1. Ti2Si3C5 (No. 156): r2SCAN volume 11 Å³ per atom
2. Li2InGa2As (No. 156): PET-OMAD-S (machine-learned potential) energy of formation -0.3 eV per atom
3. orthorhombic germanium(II) sulfide (No. 62), -1% [001] uniaxial strain: rev-vdW-DF2 energy relative to the unstrained cell 0.230 meV/atom, uniaxial stress, positive in tension -0.272 GPa
4. MgZn5Se3Te3 (No. 156), with the lattice vectors of CdZn5Se3Te3: HSEsol theoretical band gap 1.5 eV
5. Ga5AlN6 (No. 157): PBE volume 12 Å³ per atom
6. Pb3ZrTi2O9 (No. 65), at p = 4.5 GPa: PBE theoretical band gap 2.1 eV
7. Si2GeP4 (No. 11): PET-MAD-S 1.6 (machine-learned potential) lowest optical phonon at the zone centre (negative if imaginary) -107.0 cm⁻¹
8. FeInO3 (No. 155): PBE (remark: not the ground state; doubtful: the gap is so narrow that the bands may be inverted) mean electron mass 2.64 electron masses
9. BiSbAs2O8 (No. 6), +2% [001] uniaxial strain: rVV10 longest distance from O to its first shell of neighbours 1.753 Å, mean transverse strain -0.444 %
10. HfGe2SiO8 (No. 6): PBEsol energy of formation -2.4 eV per atom
11. SiC4 (No. 160), biaxially strained by +2% in the (0001) plane, cell otherwise fixed: GFN1-xTB (tight binding) energy relative to the unstrained cell 14.39 meV/atom, mean in-plane stress, positive in tension 14.49 GPa
12. Sc6InN7 (No. 71): PET-MAD-S 1.6 (machine-learned potential) energy of formation -1.9 eV per atom